{"formula": "β-lithium beryllium silicate", "case": "evaluated at temperature T = 300 K", "xc": "r2SCAN", "cubic forces at classical thermal displacements percent of harmonic": 15, "four phonon percent of heat carrying phonons scattering": 3, "tunnelling percent of conductivity": 2}
{"formula": "Li3CuO3", "sg": "P42/mnm", "xc": "r2SCAN", "isochoric specific heat at 298 K [J/(g K)]": 0.939}